InGa₂N₂As (P3m1, No. 156) by DFT-PBE -> mean density of states in a window of roughly ±0.2 eV centred on EF 0.089 states/eV per atom
RhCo (R-3m), +1.6% uniaxial strain along [0001], other dimensions held by DFT-PBEsol -> mean density of states in a window of roughly ±0.2 eV centred on EF 1.505 states/eV per atom, average electron speed at the Fermi level 3.534 10⁵ m/s, electron spin polarization in an energy window around EF -21.64 %, maximum spin magnetic moment on a single atom 1.779 μB, uniaxial stress (tension positive) 6.625 GPa
Zn₂Ga₂C₃ (R3m, No. 160) by DFT-PBEsol -> mean density of states in a window of roughly ±0.2 eV centred on EF 0.474 states/eV per atom
MoTiB₂ (I4₁md, No. 109) by SevenNet-0 (machine-learned potential) -> Voigt–Reuss–Hill shear modulus 101.2 GPa, VRH Young's modulus 268.3 GPa, single-crystal elastic constant C11 366.6 GPa, single-crystal elastic constant C12 195.8 GPa, single-crystal elastic constant C13 194.0 GPa, single-crystal elastic constant C33 409.9 GPa
AlInPAs (R3m, No. 160), +1.6% biaxial strain in the (11-20) plane by DFT (LDA) -> calculated VBM–CBM gap 0.58 eV
CsCNS (Pnma), +3.6% shear strain between [010] and [001] by DFT-PBEsol -> CBM effective mass 0.88 mₑ
Pd₅Hg (P3m1, No. 156) by PET-OMAD-S (machine-learned potential) -> formation energy per atom 0.00 eV/atom
columbite titanium dioxide, +0.5% uniaxial strain along [001] by GFN1-xTB (tight binding) -> harmonic mean of the directional hole effective masses 1.145 mₑ, strain energy Es 0.162 meV per atom, uniaxial stress (tension positive) 1.090 GPa; vs experimental value: unstrained TiO2 (anatase, I41/amd): hole mass = 0.8 m_e
Fe₂CoNi (P4/mmm, No. 123), -2.25% biaxial strain in the (001) plane by DFT (r2SCAN) -> magnetic moment per atom 2.18 μ_B/atom
ordered In₀.₂₅Ga₀.₇₅As (Cc, No. 9) by DFT-PBEsol -> average volume per atom 24.2 Å³/atom
Hf2SnO6 (Immm) by DFT (r2SCAN) -> mass per unit volume 9.821 g/cc, ⟨dNN⟩ 2.177 Å, unit cell dimension a 3.539 Å, cell parameter along the b axis 5.052 Å, c lattice constant 10.81 Å, avg. NN distance at the Sn site (8 neighbors) 2.190 Å
VW₃ (Cmmm, No. 65), +1% biaxial strain in the (001) plane by DFT-PBEsol -> longest W–neighbour distance in the first coordination sphere 3.154 Å, strain along the (001) plane normal -0.945 %
Sc₂YLuO₆ (P3m1, No. 156) by DFT-PBEsol -> harmonic mean of the directional hole effective masses 0.836 mₑ
Lu₄ZrO₄Se₄ (C2/m, No. 12) by DFT-PBEsol -> harmonic mean of the directional hole effective masses 0.421 mₑ
TaNiIn₂ (I4/mmm, No. 139) by SevenNet-l3i5 (machine-learned potential) -> formation energy per atom 0.23 eV/atom
GaB₃N₃Sb (Cm, No. 8) by PBE+D3(BJ) -> formation energy per atom -0.11 eV/atom
ordered Nb₀.₅Ta₀.₅C (P4/mmm, No. 123) by DFT-PBE -> unit cell dimension a 3.170 Å, c lattice constant 4.464 Å, mass per unit volume 11.03 g/cc, ⟨dNN⟩ 2.232 Å
TiHf₂NbO₈ (P2, No. 3), +1.5% uniaxial strain along [010] by vdW-DF-cx -> magnetic moment per atom 0.06 μ_B/atom
TaNbO4 (Cmmm) by SevenNet-0 (machine-learned potential) (remark: without LO-TO splitting) -> ω_max(Γ) 601 cm⁻¹
marcasite-type RuP2 (Pnnm), +3% uniaxial strain along [100], other dimensions held by DFT (r2SCAN) -> CBM effective mass 0.63 mₑ
YAgSi (P6̄2m, No. 189) by TPSS -> calculated VBM–CBM gap 0.00 eV
ordered Pd₂Ge₀.₅Si₀.₅ (Pmmn, No. 59) by DFT (r2SCAN) -> mean density of states in a window of roughly ±0.4 eV centred on EF 0.423 states/eV per atom
PtAl₇ (Cmmm, No. 65) by DFT-PBE (remark: doubtful: the k-mesh, or the interpolation on it, may be too coarse) -> mean density of states in a window of roughly ±0.2 eV centred on EF 0.357 states/eV per atom
MoSnS₃Se (P3m1, No. 156) by vdW-DF-C09 -> mean density of states in a window of roughly ±0.4 eV centred on EF 0.186 states/eV per atom